Simulation summary

When the gas-phase reaction CrO2(NEt2)2 → CrO2(NEt2) + NEt2 is calculated with CCSD(T)//PBE0-D3(BJ) (remark: not checked against measurements), the enthalpy of bond dissociation at 298 K is 254.6 kJ/mol.
When the reaction Ge-O-H* + Hf(NMe2)4 → Ge-O-Hf(NMe2)3* + HNMe2 (next cycle's ligand exchange; following O-H* + GeCl4 → O-GeCl3* + HCl and then O-GeCl3* + H2O → O-GeCl2(OH)* + HCl and then O-GeCl2(OH)* + H2O → O-GeCl(OH)2* + HCl and then O-GeCl(OH)2* + H2O → O-Ge(OH)3* + HCl; the grafted Ge is bonded to one O of the surface) on hydroxylated α-cristobalite SiO2(101) with 4.9 single silanols per nm² (1.63 nm² cell) is calculated with rev-vdW-DF2//r2SCAN+rVV10 (remark: not checked against measurements; other bonds change too), the reaction energy from separated reactants to separated products is -1.22 eV.
When an ordered monolayer of the phosphonic acid C12H27O3P (R-PO(OH)2 → RPO3H* + H*, R = dodecyl, H* on a surface anion) on bare m-HfO2(-111) surface is calculated with BEEF-vdW on rev-vdW-DF2 geometries (remark: this kind of calculation missed its lab check; at one density or more, a proton has passed between the heads, so the equation gives their average form; at one density or more, protons moved, so the layer isn't quite the equation's product), the grafting density that minimizes the energy per molecule (candidates 2.29 and 4.58) is 2.29 molecules/nm².
We ran ωB97M-V//ωB97X-D3(BJ) on the gas-phase protolysis Al(CH3)3 + HCOOH → Al(HCOO)(CH3)2 + CH4 (remark: this method missed its lab check on activation energies) and found that its enthalpy of activation at 298 K (singlet pathway, from separated reactants) is -75.8 kJ/mol.
We ran ωB97M-V//ωB97X-D3(BJ) on the gas-phase dissociation FeCp2⁺ → FeCp + Cp⁺ (remark: not checked against measurements; a ground state's spin is unsure) and found that its ΔE of dissociation at 0 K is 6.13 eV.
We ran ωB97M-V/SMD//B3LYP-D4 on the fourth intermediate in the aqueous cleavage of the Si-O bond of SiF3-OB(OH)3⁻ (a cluster model of borosilicate glass) by H3PO4 (3 further explicit waters, etchant at 1 mol/L, associative path; at this point: adduct) and found that its bond order (Wiberg) of the Si–O linkage to the departing fragment is 0.37, its q_IAO(central Si) is 1.94 e and its IAO atomic charge on the departing O atom is -0.71 e.
We ran DFT-r2SCAN on Er-doped wurtzite AlN with Er on 8.33% of cation sites (stress-free, one quasi-random Al44Er4N48 cell, single domain) (remark: the same calculation in r2SCAN+rVV10 missed its lab check) and found that its piezoelectric tensor component d33 is 6.9 pm/V, its piezoelectric tensor component d31 is -2.8 pm/V, its piezoelectric tensor component d15 is -2.8 pm/V and its thin-film piezoelectric coefficient d33,f along c, substrate-clamped is 4.97 pm/V.
When a Zn atom (neighbours O at 1.99, 2.02, 2.03 and 2.07 Å; H at 2.06 Å; nearest metal Zn at 2.92 Å; 2.06 Å from the defect) at interstitial H (charge 0; as H on metal; nearest metals Zn at 2.0 Å, Zn at 2.1 Å, Ga at 2.8 Å, Zn at 2.9 Å and Ga at 3.0 Å) in amorphous multicomponent oxide with In, Ga and Zn cations in a mole ratio of 2:2:1 is calculated with HSE06 on r2SCAN geometries (remark: a learned potential made the glass; the isotropic part lacks core polarization; this form is never the stable one in HSE06), the A_iso(⁶⁷Zn) is -17.0 MHz, the principal ⁶⁷Zn HFCC (smallest in magnitude) is -9.2 MHz, the principal ⁶⁷Zn HFCC (middle in magnitude) is -19.2 MHz and the ⁶⁷Zn hyperfine tensor eigenvalue of greatest magnitude is -22.6 MHz.
When the F–Ti pair (neutral atoms, isolated) (lowest electronic state found) is calculated with scalar-relativistic r2SCAN, the E(HOMO) at a distance of 1.5 Å is -2.78 eV.
We ran optB88-vdW//rev-vdW-DF2 on the dissociation step *CCHCHCHCC → *CCHCHCHC + *C on the (0001) facet of Ru (remark: the same calculation in rev-vdW-DF2 missed its lab check) and found that its energy barrier for the surface reaction from the adsorbed initial state is 0.81 eV.
We ran LAK on r2SCAN geometries on a Zn atom (bonded to 5 O; 3.44 Å from the defect) at interstitial H (charge -1; as a hydroxyl; nearest metals Zn at 2.1 Å, In at 2.5 Å, In at 2.5 Å, In at 2.6 Å and In at 3.2 Å) in a-InZnO (In:Zn = 5:1) (remark: such values missed their lab check; a learned potential made the glass; it may ionize in a larger cell; metals trap two of the electrons, and in HSE06 such forms are almost never as stable as charge +1) and found that its ⁶⁷Zn quadrupolar coupling constant C_Q is -19.7 MHz.
When the reaction SiCl2(g) → SiCl2* (addition to dangling bonds; the Si atom bridges the two sites) at neighbouring atoms of two dimers in one row (bare Si and bare Si) on clean silicon (001) surface with a 2×1 reconstruction (2.36 nm² cell) is calculated with r2SCAN+rVV10 (remark: a state with two lone dangling bonds may have a lower, spin-polarized form), the newly formed Si–Si bond length in the product (shorter of two) is 2.40 Å and the product r(Si–Si), max of 2 new bonds is 2.42 Å.
We ran PBEsol ΔSCF on r2SCAN+rVV10 geometries on an F atom (bonded to C; one of 6 alike) of intact adsorbed hexafluoroacetylacetone (enol) on a-InGaZnO4 (6.9 OH/nm²) (coverage 0.86 per nm²) (remark: not checked against measurements; one small patch, and a learned potential made the glass; the surface is metastable, as it has a lower form; at best metastable, as a reacted form is lower; a bond of the surface opens) and found that its core-level shift (CLS) of F 1s with respect to F bound to C and 1.35 Å from its heavy neighbour in the free hexafluoroacetylacetone molecule is -1.33 eV.
We ran DFT-r2SCAN on slip by 1/2[1-10] on (110) in BeSe (space group F-43m) (remark: not checked against measurements; the true top may lie between two points) and found that its γ_usf, relaxed parallel as well as perpendicular to the slip plane is 1087 mJ/m² and its normalized displacement at the GSFE curve maximum, with sideways relaxation also allowed is 0.5.
When Cr(CO)6 adsorbed on bare TiN(100) (coverage 0.86 per nm², intact) is calculated with r2SCAN+rVV10, the q_ads (Bader, net) is -1.32 e and the adsorbate-induced work-function shift, Δφ is 1.15 eV.
When gas-phase elimination of an atomic hydrogen anion from CH2OH⁻ to leave HCHO (parent molecule: hydroxymethyl radical) is calculated with ωB97M-V//ωB97X-D3(BJ) (remark: not checked against measurements; the ion is at best metastable), the ΔE of dissociation at 0 K is 0.26 eV.
We ran transition-state theory on rev-vdW-DF2//r2SCAN+rVV10 on the reaction Hf(NMe2)4 → Hf(NMe2)3* + NMe2* (Hf(NMe2)4 = tetrakis(dimethylamido)hafnium) at a full inhibitor layer of chlorotrimethylsilane (bound by SiMe3Cl → SiC3H9* + Cl*; 2.0 per nm²) on clean (110) surface of tungsten (1.48 nm² cell, gas at 10 Pa) (remark: not checked against measurements; a product has no bond to the surface, and might desorb; from a constrained structure, not a true saddle; the inhibitors move aside, over an unknown barrier; the product can fall back, so it assumes a further step that takes 1 s; with estimated vibrations) and found that its log10 of the net turnover frequency in s⁻¹ at 150 °C, neglecting competing reactions is -8.6, its log10 of the net turnover frequency in s⁻¹ at 250 °C, neglecting competing reactions is -9.9 and its log10 of the net turnover frequency in s⁻¹ at 350 °C, neglecting competing reactions is -11.4.
We ran DFT-r2SCAN on beryllium- and tin-codoped wurtzite AlN, with 25% and 25% of cation sites occupied, respectively (stress-free, one quasi-random Al24Be12Sn12N48 cell) and found that its static k value perpendicular to the c-axis at fixed strain is 10.55 and its ε_∥(0) for E ∥ c at fixed strain is 12.27.
We ran r2SCAN (VASP) on substitutional Se on the Ag site at the (111) intrinsic stacking fault in Ag (space group Fm-3m) and found that its defect relaxation volume away from the fault, in the bulk-like region is 5.5 Å^3.
We ran ωB97M-V//ωB97X-D3(BJ) on the gas-phase reaction HF + cyclo[OSiH2OSiH2OSiH2OSiH2] → HOSiH2OSiH2OSiH2OSiH2F (second reactant: a molecular model of a siloxane ring of four Si; surface modeled: silica) (remark: not checked against measurements) and found that its ΔH of reaction at 298 K is -41.1 kJ/mol, its ΔG_rxn (100 °C, 1 bar) is 0.4 kJ/mol, its ΔG_rxn (200 °C, 1 bar) is 12.2 kJ/mol, its ΔG_rxn (300 °C, 1 bar) is 23.9 kJ/mol and its ΔG_rxn (400 °C, 1 bar) is 35.7 kJ/mol.
We ran r2SCAN on r2SCAN+rVV10 geometries on an unsupported (10-10) nanosheet of 3 cation layers taken from the wurtzite polymorph of ZnO (P6_3mc) (bare) (remark: not checked against measurements) and found that its specific surface energy (mean of both faces) is 1.10 J m-2, its formation energy E_f with respect to bulk wurtzite (P63mc) is 386.2 meV per cation and its absolute difference in E_vac between the top and bottom surfaces is 0.01 eV.
When nitrogen-site carbon in w-AlN (net spin 0 μB at charge +3 and 1 μB at charge +2) is calculated with DFT-HSE06 (remark: one charge is never the lowest (negative U); the spin is unsure; such values missed their lab check), the PL FWHM (0 K, electron capture, initial charge +3) is 0.63 eV.
When the second transition state in the aqueous cleavage of the Si-H bond of Si(OH)3-H by water (3 further explicit waters, in pure water, associative path; at this point: Si-H breaks and H transfer) is calculated with B3LYP-D4/C-PCM, the d(Si–H) for the bond to the leaving group is 1.715 Å and the magnitude of the imaginary wavenumber is 737 cm⁻¹.
We ran optB88-vdW//rev-vdW-DF2 on CH2CHC adspecies on the Si-terminated (011) surface of IrSi (cell axes b < a < c) (remark: the same calculation in rev-vdW-DF2 missed its lab check) and found that its ΔE_form (ref. CH4(g) and H2(g)) is 3.24 eV.